First-principles data

formula & space group & system & method & remark & result \\
\hline
B-niobium(V) oxide & C2/c & Ar at an interstitial site & r²SCAN & - & distance from the Ar atom to its nearest neighbour, O (charge +4) 2.49 Å; distance from the Ar atom to its nearest neighbour, O (charge 0) 2.39 Å \\
α-cristobalite SiO$_2$(101) surface with 4.9 single silanol groups per nm² & - & surface O atom (bonded to H and Si, and to Ni of the adsorbate; donating an H bond to O; 0.3 Å below the adsorbate-free surface's top heavy atom) beside the adsorbed product of the step O-Ni(C5H5)* + HCOOH → O-Ni(O2CH)* + CpH (earlier: NiCp2 binds at O-H and loses Cp as CpH), adsorbed at an areal density of 0.61/nm² & PBEsol ΔSCF on r2SCAN+rVV10 geometries & its lab check passed, but had no case like this; the product may have lower forms & core-level O 1s binding energy (from the vacuum level of the adsorbate-free surface, calibrated to one measured line) 539.16 eV; core-level O 1s binding-energy shift (relative to the substrate's own line) 1.22 eV \\
antiferrodistortive STO & - & Re-for-Ti substitution, spin magnetic moments of 2 and 3 μB in charge states +1 and 0, respectively & HSE06 & depends on the cell's size; may include a distortion of the host itself; such values missed their lab check & relaxation energy (charge +1, from the geometry of charge 0) 0.91 eV; Huang Rhys factor (charge +1, from the geometry of charge 0) 16; effective phonon energy (charge +1, along the +1/0 configuration coordinate) 49 meV; relaxation energy (charge 0, from the geometry of charge +1) 0.87 eV; Huang Rhys factor (charge 0, from the geometry of charge +1) 15; effective phonon energy (charge 0, along the +1/0 configuration coordinate) 49 meV \\
gaseous PdCp2 & - & name: bis(cyclopentadienyl)palladium & binary-encounter-Bethe (BEB) theory on G0W0 levels//ωB97X-D3(BJ) & not checked against measurements; a ground state's spin is unsure & peak total electron-impact ionization cross section 32.2 Å²; electron energy at the peak of the ionization cross section 72 eV \\
corundum (aluminum oxide) & - & Mg-for-Al substitution complexed with a Ge-for-Al substitution, most favourable atomic arrangement for each defect charge & HSEsol & the supercell may bias an open shell's anisotropy; not checked against measurements & lowest principal value of the elastic dipole (positive if it expands the crystal) (charge +1, Fermi level at the valence band top) 5.5 eV; middle principal value of the elastic dipole (positive if it expands the crystal) (charge +1, Fermi level at the valence band top) 9.3 eV; highest principal value of the elastic dipole (positive if it expands the crystal) (charge +1, Fermi level at the valence band top) 16.2 eV \\
zircon-type ZrSiO$_4$ & - & Al-for-Si substitution, charge 0, spin 1/2, about Cs symmetry, nucleus: O with 1 Al at 1.82 Å and 2 Zr at 2.22 to 2.36 Å, with the most spin & HSE06 & a lower, rearranged state exists & net p spin on the atom (in its PAW sphere) 0.675 electrons \\
SeMoS/SMoSe bilayer of Janus MoSSe in the AbA BcB configuration & - & under +2% biaxial strain, stacking listed bottom to top, anions in uppercase & r2SCAN+rVV10 & not checked against measurements & valence band maximum relative to the vacuum above (at Γ) -4.828 eV; share of the valence band maximum on layer 1 from the bottom 47 %; share of the valence band maximum on layer 2 from the bottom 53 %; conduction band minimum relative to the vacuum above (at K) -4.221 eV; share of the conduction band minimum on layer 1 from the bottom 100 %; share of the conduction band minimum on layer 2 from the bottom 0.00 % \\
H$_3$PO$_4$ attack on a Si(OH)F$_2$-OSiH$_3$ cluster representing SiO$_2$ with Si–O bond rupture in aqueous medium & - & no further explicit waters, etchant at 1 mol/L, associative path & LC-ωPBE-D3(BJ)/SMD//B3LYP-D4 & this method missed its lab check & Gibbs energy barrier at 25 °C (largest rise from the reactants or any minimum reached first) 53.8 kJ/mol; log10 of the Eyring rate per bond in s⁻¹ (25 °C, 1 mol/L of etchant) 3.4 \\
a 4-atom Pd cluster on hydroxylated monoclinic HfO2(-111), with 2.3 terminal OH and 2.3 bridging OH per nm² & - & lowest form found, unreacted with the surface & PBEsol & the same calculation in r2SCAN+rVV10 missed its lab check; may include a change of the surface itself & binding energy per atom against isolated adatoms (positive if bound) 0.08 eV; energy to detach one atom as an isolated adatom 0.95 eV; energy per atom relative to the bulk metal 1.68 eV; binding energy per atom against free atoms (positive if bound) 2.76 eV; energy to split into adsorbed clusters of 2 and 2 atoms 1.09 eV \\
reaction CoCp(CO)2* → Co(cyclo[CCHCHCHCH])(CO)2* + H* on Co/Si-terminated CoSi(100) precovered with 5.1 I per nm² & - & cell cross-section 1.56 nm^2 & rev-vdW-DF2 & the barrier may be too high, as the path starts above the reactants' lowest state & C-H distance in the transition state (breaking bond) 1.51 Å; magnitude of the transition state's imaginary frequency (rigid slab) 617 cm-1; net Bader charge on the adsorbate in the transition state -0.42 e; zero-point correction to the forward barrier -0.17 eV \\
hydroxylated m-ZrO$_2$(001) slab with 7.5 bridge-bonded OH per nm² of surface & - & C atom (in C6H16HfN2; bonded to 3 H and N; one of 2 alike) of the adsorbed product of the step O-H* + O-Hf(NEtMe)3* → (O)2Hf(NEtMe)2* + HNEtMe (earlier: Hf(NEtMe)4 binds at O-H and loses NEtMe as HNEtMe), adsorbed at an areal density of 0.93/nm² & HSE06 ΔSCF on r2SCAN+rVV10 geometries & its lab check passed, but had no case like this; the product may have lower forms & core-level C 1s binding energy (from the vacuum level of the adsorbate-free surface, calibrated to one measured line) 290.74 eV \\
amorphous In-Ga oxide (In:Ga = 1:1) & - & hydroxyl's O at interstitial H (charge +1) & LAK with a full core hole on r2SCAN geometries & such values missed their lab check; a learned potential made the glass; some sites include a lasting rearrangement of the glass & centroid of the O K-edge absorption (over 528 to 548 eV, with 1 eV broadening, calibrated to ZnO's measured peak, mean over the 5 sites where it's bonded to 2 In) 539.24 eV; centroid of the O K-edge absorption (over 528 to 548 eV, with 1 eV broadening, calibrated to ZnO's measured peak, mean over the 9 sites where it's bonded to 2 In and 1 Ga) 539.60 eV; centroid of the O K-edge absorption (over 528 to 548 eV, with 1 eV broadening, calibrated to ZnO's measured peak, mean over the 5 sites where it's bonded to 3 In) 539.19 eV; centroid of the O K-edge absorption (over 528 to 548 eV, with 1 eV broadening, calibrated to ZnO's measured peak, mean over the 9 sites where it's bonded to 1 In and 1 Ga) 539.70 eV; shift of the onset of the O K-edge absorption (relative to the same atom without the defect, mean over 32 sites) 1.95 eV; shift of the onset of the O K-edge absorption (relative to the same atom without the defect, lowest of 32 sites) 0.84 eV \\
substitutional F at the O site in a-InGaZnO with In:Ga:Zn = 2:1:2 & - & O site, d(O–Zn) = 2.00, 2.10 Å and d(O–In) = 2.15, 2.18 Å in the pristine structure & HSE06 (relaxed in HSE06) & a learned potential made the glass; not checked against measurements; one site in one model; includes a lasting rearrangement of the glass & transition level below conduction band (+1/-1) -1.42 eV \\
reactant complex of the gas-phase abstraction Rh(MeCp)(chd) + Cl → Rh(cyclo[CH2CHCHCHCHCH])(MeCp) + HCl & - & doublet; chd: 1,3-cyclohexadiene & PW6B95-D3(BJ)//ωB97X-D3(BJ) & not checked against measurements & enthalpy at 298 K relative to the separated reactants -179.0 kJ/mol \\
In-Ga-Zn oxide (amorphous, 1:4:1 metal atomic ratio) & - & Zn atom (bonded to 4 O; 3.89 Å from the defect) at an O vacancy (charge +2; the missing O was bonded to 1 In and 2 Ga; nearest metals Ga at 2.6 Å, In at 2.6 Å, Ga at 2.8 Å, Ga at 3.0 Å and Ga at 3.2 Å) & LAK on r2SCAN geometries & such values missed their lab check; a learned potential made the glass & quadrupole coupling C_Q of ⁶⁷Zn 29.9 MHz \\
CO adsorbed on bare GaSb(110) & - & coverage 0.63 per nm², intact & rev-vdW-DF2//r2SCAN+rVV10 & the same calculation in r2SCAN+rVV10 missed its lab check & adsorption energy (negative if bound) -0.40 eV \\
bare bixbyite Y2O3(111) & - & recoil ejection of O from the surface, 1.94 nm² slab at 0 K, O launched at 11.09 eV along the outward normal from 1.36 Å below the top atom, 4 bonds to substrate Y, single run & r2SCAN molecular dynamics & - & rise of the O (at 4.7 fs) 0.54 Å; rise of the O (at 9.56 fs) 1.08 Å; rise of the O (at 13.92 fs) 1.52 Å; rise of the O (at 19.81 fs) 2.05 Å; rise of the O (at 26.75 fs) 2.58 Å; rise of the O (at 33.46 fs) 3.02 Å \\
Al$_3$GaP$_4$ & P$\bar{4}$3m & Rh-for-Al substitution, alloy with ordered site occupancies & r2SCAN with HSE06 band edges & less sure for a partly filled d or f shell & transition level above valence band (+2/+1) 0.32 eV; transition level below conduction band (+2/+1) 1.99 eV; transition level above valence band (+1/0) 0.92 eV; transition level below conduction band (+1/0) 1.38 eV; transition level above valence band (0/-1) 1.36 eV; transition level below conduction band (0/-1) 0.94 eV \\
Pd-site Ta in amorphous Pd$_{80}$Si$_{20}$ & - & site average & r²SCAN & not checked against measurements; a learned potential made the glass; sites were chosen for an easy hop of the host's atom & barrier to hop into a neighbouring Pd vacancy 0.49 eV \\
diamond(111), with one H on each top C atom & - & surface C atom (bonded to 3 C, and to Hf of the adsorbate; 0.1 Å above the adsorbate-free surface's top heavy atom) beside the adsorbed product of the step C-H* + HfCl4 → C-HfCl3* + HCl, coverage 1.14 per nm² & r2SCAN+rVV10 & the product may have lower forms & bond length C-C 1.55 Å; bond length C-Hf (to the adsorbate) 2.31 Å \\
In-Ga-Zn oxide (amorphous, 4:2:3 metal atomic ratio) & - & In atom (with a share of the trapped electrons; neighbours O at 2.16, 2.19, 2.24 and 2.24 Å; nearest metal In at 3.16 Å; 1.96 Å from the defect) at an O vacancy holding one H (charge -1; as H on metal; the missing O was bonded to 3 In and 1 Zn; nearest metals In at 2.0 Å, In at 2.0 Å, Zn at 2.3 Å, In at 2.7 Å and Zn at 3.2 Å) & r²SCAN & not checked against measurements; a learned potential made the glass; it may ionize in a larger cell; metals trap two of the electrons, and in HSE06 such forms are almost never as stable as charge +1; without the cell's charged background, about 0.2 eV higher per unit of positive charge; with the core hole its sign may differ & initial-state In 1s binding-energy shift (relative to its element's mean in the defect-free film) -0.13 eV; initial-state In 1s binding-energy shift (relative to the same atom without the defect) 0.02 eV \\
bare cubic TaN(100), distorted & - & reaction BH3 → BH2* + H* (dissociative adsorption), periodic surface cell, 1.54 nm² & RPBE//r2SCAN+rVV10 & not checked against measurements; a structure isn't fully relaxed; its electronic state is in doubt; the ideal slab's distortion is peculiar to this cell & reaction energy (from the separated reactants to the product) -1.38 eV \\
gas-phase TS for protolytic formation of Sn(CH$_3$)F$_3$ from Sn(CH$_3$)$_2$F$_2$ and HF with release of CH$_4$ & - & along the singlet reaction coordinate & ωB97X-D3(BJ) & - & magnitude of the imaginary frequency 1116 cm-1; total Hirshfeld charge on the first reactant's atoms 0.14 e \\
H-terminated Si(100)-(2×1) (one H per dimer atom) & - & band of the rock of CH3 bonded to C (mixed with the symmetric Mo-N stretch of N bonded to C and Mo; the highest in wavenumber of 5 such; one mode per cell) at the reacting site after the step Si-H* + Mo(NtBu)2(NMe2)2 → Si-Mo(NtBu)2(NMe2)* + HNMe2, supercell cross-section 1.2 nm² & r2SCAN+rVV10 & the product may have lower forms & harmonic wavenumber 1162 cm-1; harmonic wavenumber with D in place of H 1038 cm-1 \\
dissociation of adsorbed H$_2$ into 2 adsorbed H on Al/Ir-terminated IrAl(110) precovered with N(CH$_3$)$_2$ at 2.9 per nm² & - & cell cross-section 1.02 nm^2 & optB88-vdW//rev-vdW-DF2 & the same calculation in rev-vdW-DF2 missed its lab check on clean surfaces' barriers; the saddle is mainly another motion than the bond's breaking; the clean surface's value is doubtful & energy of the transition state less that on the clean surface, both relative to the gas 0.10 eV \\
vacant Ga site near the interface of pseudomorphic Al$_{0.25}$Ga$_{0.75}$N on GaN(0001) & - & Al$_{0.25}$Ga$_{0.75}$N side of interface 2, which is the N-polar (000$\bar{1}$) face of GaN, 6.1 Å in, 4 N nearest neighbours & HSE06 & one site in one model; one charge is only metastable; the defect moves or rebonds away from this site; includes a wider rearrangement of the stack; not converged with the cell's size; this method missed its lab check & transition level above valence band of GaN (+4/+3) -0.03 eV; transition level below conduction band of GaN (+4/+3) 3.24 eV; transition level above valence band of Al0.25Ga0.75N (+4/+3) 0.24 eV; transition level below conduction band of Al0.25Ga0.75N (+4/+3) 3.47 eV \\
molybdenum mononitride & Pnma & S at an interstitial site, competing low-energy geometry, S_N plus the kicked-out N in an off-lattice position, S coordination: 6 Mo + 7 N, d(S–nearest ideal N site) = 0.08 Å & r²SCAN & - & shortest S-Mo distance 2.33 Å; shortest S-N distance 2.81 Å \\
rhodium silicide & P2$_1$3 & freestanding 1.69-nm-diameter nanowire oriented along the [100] direction, 82 atoms per unit cell, composition Rh$_{41}$Si$_{41}$ & PBEsol on rescaled r2SCAN geometries & partly reconstructed from the ideal cut & density of states at the Fermi level 0.345 states/(eV atom) \\
amorphous GaZnO_x (Ga/Zn = 1/1) & - & Ga atom (bonded to 4 O; 2.71 Å from the defect) at an O vacancy holding one H (charge -1; as H on metal; the missing O was bonded to 2 Ga and 1 Zn; nearest metals Ga at 1.2 Å, Ga at 1.8 Å, Zn at 2.1 Å, Ga at 3.4 Å and Ga at 3.7 Å) & r²SCAN & not checked against measurements; a learned potential made the glass; metals trap two of the electrons; without the cell's charged background, about 0.2 eV higher per unit of positive charge; with the core hole its sign may differ & initial-state Ga 1s binding-energy shift (relative to its element's mean in the defect-free film) 0.26 eV; initial-state Ga 1s binding-energy shift (relative to the same atom without the defect) -0.26 eV \\
Ge(100)(2×1) with 0.5 ML OH and 0.5 ML H paired on each dimer, with OH confined to one side of the row & - & Ga atom (in C2H6Ga; bonded to 2 C, and to 2 O of the surface) of the adsorbed product of the step O-H* + GaMe3 → O-GaMe2* + CH4, adsorbed at an areal density of 0.78/nm² & PBEsol ΔSCF on r2SCAN+rVV10 geometries & not checked against measurements; the product may have lower forms & core-level Ga 2p3/2 binding-energy shift (relative to Ga bonded to 3 C in gaseous GaMe3) -1.65 eV \\
bixbyite indium(III) oxide & - & Os-for-In substitution, In site, CN = 6 (O), d$_{avg}$ = 2.19 Å, M = 2 μB (q = +3), 3 μB (q = +2), metastable at q = +2 & r²SCAN & - & mass-weighted displacement ΔQ between the charge states (+3/+2) 2.30 amu^½ Å; largest displacement of an atom between the charge states (+3/+2) 0.13 Å \\
SiF$_3$-NHBH$_2$ cluster model of SiBN at the second transition state of Si–N cleavage by F⁻(aq) & - & 3 further explicit waters, etchant at 1 mol/L, associative path; at this point: Si-O forms & B3LYP-D4/C-PCM & - & Si-N distance (bond to the leaving group) 1.754 Å; magnitude of the imaginary frequency 83 cm-1; Si-O distance (forming bond) 2.841 Å; angle between the forming bond and the bond to the leaving group 178 degrees \\